LDA+U gives Cr at the Mo position (Cr_Mo) (site 2 of 2) in Cu3 Mo2 O9 (P-1) (1 out of 4) a cell spin magnetic moment of 4.003 μ_B and a maximum local spin moment of 0.633 μ_B.